ferroelectric orthorhombic hafnium oxide, (Mg_{Hf} + La_{Hf}) complex, charge 0, spin 1/2, about C1 symmetry, nucleus: O with 2 Hf at 2.03 Å and 1 La at 2.37 Å, 2.54 Å from the atom with the most spin; hybrid DFT (HSE06) (remark: the electron may be partly the host's own); principal component of A(¹⁷O) with the smallest absolute value 0.48 MHz; intermediate-magnitude principal value of the ¹⁷O hyperfine tensor 0.74 MHz; oxygen-17 hyperfine interaction tensor eigenvalue farthest from zero -41.1 MHz; core-polarization contribution to the ¹⁷O isotropic hyperfine coupling constant 11.7 MHz
monoclinic zirconia (space group P2₁/c), (Ta_{Zr} + Hf_{Zr}) complex, charge 0, spin 1/2, about C1 symmetry, nucleus: O with 1 Ta at 2.01 Å and 2 Zr at 2.10 to 2.16 Å, 2.01 Å from the atom with the most spin; hybrid DFT (HSE06); principal component of A(¹⁷O) with the smallest absolute value -0.79 MHz; intermediate-magnitude principal value of the ¹⁷O hyperfine tensor 6.04 MHz; oxygen-17 hyperfine interaction tensor eigenvalue farthest from zero 8.60 MHz; core-polarization contribution to the ¹⁷O isotropic hyperfine coupling constant -0.24 MHz
beta-Ga2O3 (space group C2/m), Al on Ga's site next to Zn on Ga's site, charge 0, spin 1/2, on the Ga site with 4 O at a mean 1.84 Å and the Ga site with 6 O at a mean 2.00 Å, about C1 symmetry, nucleus: O with 1 Ga at 1.91 Å, 1 Al at 1.96 Å and 1 Zn at 2.03 Å, with the most spin; hybrid DFT (HSE06); principal component of A(¹⁷O) with the smallest absolute value 49.2 MHz; intermediate-magnitude principal value of the ¹⁷O hyperfine tensor 49.9 MHz; oxygen-17 hyperfine interaction tensor eigenvalue farthest from zero -292 MHz; core-polarization contribution to the ¹⁷O isotropic hyperfine coupling constant 97.7 MHz
corundum (alumina), Mn_{Al} center, charge 0, spin 2, about C1 symmetry, nucleus: O with 3 Al at 1.83 to 1.97 Å and 1 Mn at 2.07 Å, 2.07 Å from the atom with the most spin; hybrid DFT (HSE06); principal component of A(¹⁷O) with the smallest absolute value -7.73 MHz; intermediate-magnitude principal value of the ¹⁷O hyperfine tensor -7.94 MHz; oxygen-17 hyperfine interaction tensor eigenvalue farthest from zero -12.8 MHz; core-polarization contribution to the ¹⁷O isotropic hyperfine coupling constant 1.18 MHz
α-quartz SiO2 (space group P3221), Hf on Si's site next to interstitial O, charge +2, spin 1, about C1 symmetry, nucleus: O with 2 Si at 1.61 to 1.62 Å, 2.57 Å from the atom with the most spin; hybrid DFT (HSE06); principal component of A(¹⁷O) with the smallest absolute value -0.58 MHz; intermediate-magnitude principal value of the ¹⁷O hyperfine tensor -0.67 MHz; oxygen-17 hyperfine interaction tensor eigenvalue farthest from zero -5.34 MHz; core-polarization contribution to the ¹⁷O isotropic hyperfine coupling constant 0.96 MHz